DFT results

Crystal; Symmetry; Theory; Remark; net magnetization [Bohr magnetons per atom]
monoclinic HgAuTe2; C2/m; r2SCAN+rVV10; -; 0.00
Mg11Mn7Fe2GaRhTiGe7O40; R3m; r2SCAN+U; the magnetic order is undecided; 0.21